Vacancy-assisted Nb migration in Mo (molybdenum) (Im-3m, cubic) (substitutional on the Mo site, paired with V_Mo) was studied in optB86b-vdW on r²SCAN geometries (remark: not checked against measurements), where its 3D migration barrier equals 1.21 eV, its maximum saddle-point energy of the dopant-moving jumps, with the lowest dopant–vacancy pair as zero equals 1.05 eV and its vacancy–solute binding energy, positive for attraction equals -0.01 eV.
Within r²SCAN+rVV10, the band of the O-H stretch of OH bonded to two Al (one mode per cell) at the reacting site after the step O-H* + Hf(MeCp)2Me(OMe) → O-Hf(MeCp)2(OMe)* + CH4 on hydroxylated α-Al<sub>2</sub>O<sub>3</sub>(0001) with a bridging OH density of 15.3 nm⁻² (1.4 nm² supercell) (remark: not checked against measurements; the product may have lower forms) is found to have an IR intensity per cell with the field normal to the surface of 26 km/mol.
Within r2SCAN meta-GGA, interstitial N in diamond cubic Si (Fd-3m) (in its lowest form at each charge) is found to have a ΔV<sub>rel</sub> (q = -1, E<sub>F</sub> = E<sub>V</sub>) of 10.3 Å^3, a relaxation volume for q = -1, E<sub>F</sub> at the CBM of 13.1 Å^3, a biaxial strain coefficient of the defect formation energy ((001) plane, tensile positive), lowest value over all orientations, charge state -1, Fermi energy at the valence-band edge of -79 meV/%, a biaxial strain coefficient of the defect formation energy ((001) plane, tensile positive), highest value over all orientations, charge state -1, Fermi energy at the valence-band edge of -78 meV/%, a dE_f/dε for uniaxial stress ∥ [110] (ε > 0 in tension, q = -1, E<sub>F</sub> = E<sub>VBM</sub>, min. over orientations) of -100 meV/% and an upper limit over orientations of the formation energy vs. tensile strain slope, uniaxial stress along [110], charge -1, Fermi energy at the valence band edge of 26 meV/%.
An O atom (neighbours Ga at 1.89 Å (which has 3 O), In at 2.22 Å (5 O), In at 2.27 Å (6 O), In at 2.36 Å (5 O); 2.65 Å from the defect) at an O vacancy (charge +1; the missing O was bonded to 3 In and 1 Ga; nearest metals Ga at 1.8 Å, In at 2.3 Å, In at 2.4 Å, In at 3.2 Å and In at 3.7 Å) in amorphous In-Ga oxide (In:Ga = 3:1) was studied in LAK on r²SCAN geometries (remark: a learned potential made the glass; it may ionize in a larger cell; this form is never the stable one in HSE06), where its atomic s spin population ρ<sub>s</sub> in the PAW sphere equals 0.009 electrons and its l = 1 projected spin population in the atom's PAW augmentation sphere equals 0.060 electrons.